rVV10 run on orthorhombic stannous selenide (SnSe) (Cmcm), uniaxial ε_[100] = -1.5%, ε⊥ = 0 finished: lowest optical phonon at the zone centre (negative if imaginary) = -53.93 cm⁻¹
r2SCAN run on L12 Ni₃Pt (Pm3̄m) finished: magnetic moment = 0.7 μB/atom [measured: saturation moment per atom = 0.415 μB (Cu3Au type, 0 K, ordered state)]
PBE run on orthorhombic ordered Si₀.₂₅Ge₀.₇₅O₂ (Immm), (001) biaxial strain, ε = -1.5% finished: computed band gap = 2.7 eV
PBE run on orthorhombic Cd₅ZnP₂BiAs (Amm2), +3% (001) biaxial strain, out-of-plane dimension fixed finished: computed band gap = 0.0 eV